Computed values

GaAl<sub>3</sub>Pd<sub>2</sub>Sc<sub>3</sub> (P-6) was studied in HSE06, where its theoretical band gap equals 0.00 eV. Within SOGGA, MnV<sub>2</sub>Br<sub>6</sub> (C2/m) (remark: not the ground state) is found to have a largest spin moment on one atom of 4.425 μB. Within HSEsol, Cr<sub>2</sub>W<sub>3</sub> (1 0 1) (P4/mmm) (11.9 Å film) (remark: doubtful: it includes the strain energy of another functional's geometry) is found to have a surface energy of 3.48 J/m2. Hg substituting for Ga (site 1 of 3) in Ca4MgGa3 (P4/mmm) (1 in 12) was studied in GGA-PBEsol, where its substitution energy equals -0.31 eV. GaIn<sub>2</sub>As<sub>3</sub> (1 1 0) (C222<sub>1</sub>) (11.3 Å film) was studied in HSEsol, where its electron affinity equals 3.76 eV. Within GGA-PBEsol, AlCaAsO (P6<sub>3</sub>mc) is found to have a hole mass (harmonic mean over directions) of 0.324 m_e, a shear modulus (Hill average) of 42.95 GPa, a Young's modulus (Hill average) of 107.4 GPa, an elastic constant C11 of 141.0 GPa and an elastic constant C12 of 49.02 GPa. Within r²SCAN, a substitutional lead impurity at the manganese site (PbMn) in orthorhombic lutetium manganite (25% Pb) is found to have a lattice constant a of 5.547 Å, a lattice constant b of 8.707 Å, a lattice constant c of 5.083 Å, a mean distance from the doped site to its 6 nearest neighbours of 2.489 Å and a change in volume per atom of 11.73 %. ordered Ge<sub>0.9375</sub>Si<sub>0.0625</sub> (Fmm2) was studied in r²SCAN, where its lattice constant a equals 8.010 Å, its lattice constant b equals 8.011 Å and its lattice constant c equals 22.56 Å. As substituting for N (6-fold site) in SrHf3N4 (P63/mmc) (1 in 24) was studied in MACE-MPA-0 (machine-learned potential), where its substitution energy equals 3.81 eV. Within HSE06, Pt<sub>5</sub>Rh<sub>5</sub>Nb<sub>2</sub> (1 0 0) (C2/m) (10.4 Å film) (remark: doubtful: it includes the strain energy of another functional's geometry) is found to have a surface energy of 2.38 J/m2. Ga<sub>2</sub>SiS (I-42d) was studied in PET-OMat-S (machine-learned potential), where its energy of formation equals -0.27 eV/atom. ordered Ga<sub>0.8</sub>Al<sub>0.2</sub>P (11-20) (R3m) (5.8 Å film) was studied in GGA-PBEsol, where its surface energy equals 0.96 J/m2. YNbIr2Sb2 (Pmn21) was studied in LDA (remark: doubtful: it includes the strain energy of another functional's geometry), where its energy of formation equals -0.71 eV/atom. Within HSE06, the (010) surface of CsCNSe (Pnma) (12.7 Å film) is found to have a theoretical band gap of 4.71 eV. Within GGA-PBEsol, Cu<sub>2</sub>NaKRb<sub>2</sub>As<sub>2</sub> (Pm) is found to have a mean electron mass of 0.28 m_e. Within r²SCAN+D3(BJ), a substitutional zinc impurity at the gallium site (ZnGa) (site 4 of 5) in Ga<sub>5</sub>InPAs<sub>5</sub> (Pm) (1 in 10) is found to have a substitution energy of 0.84 eV.